Computed values

Within r2SCAN+rVV10, a manganese-for-molybdenum substitution in 2H-molybdenum disulphide (remark: this charge state isn't settled) is found to have a manganese Bader net charge at a total defect charge of +1 of 0.97 e. A manganese-for-tin substitution in α-tin monoxide (space group P4/nmm, #129) was studied in r2SCAN+rVV10, where its manganese Bader net charge at a total defect charge of 0 equals 1.38 e.